Calculated properties

Compound & Symmetry & Case & Theory & Result \\
\hline
Li$_{5}$O$_{2}$F & Imm2 & ion: Li, by: vacancy, directions: 3 & r²SCAN (on a learned potential's structures, which DFT didn't relax again where its forces were small, with any size correction from that potential's own relaxations) & lithium vacancy migration energy for three-dimensional diffusion 0.31 eV \\
Ge3Ir2Te3 & R-3 & - & DFT-r2SCAN & volume 23 Å³ per atom \\